Calculated properties

crystal	system	functional	remark	isotropic hyperfine interaction with the oxygen-17 nucleus [MHz]	A_dip(¹⁷O) (A∥ = A_iso + 2A_dip) [MHz]	spin-up minus spin-down electron count in the atom's Voronoi cell [electrons]	local s-channel spin population (PAW-sphere projection) [electrons]	p-projected spin magnetization within the atom's PAW sphere [electrons]
monoclinic HfO₂	Bi-on-Hf substitution, charge 0, spin 1/2, about C1 symmetry, nucleus: O with 2 Hf at 2.06 to 2.07 Å and 1 Bi at 2.19 Å, 2.19 Å from the atom with the most spin	HSE06 hybrid DFT	this charge is never the stable one	-16.2	-13.5	0.079	0.002	0.068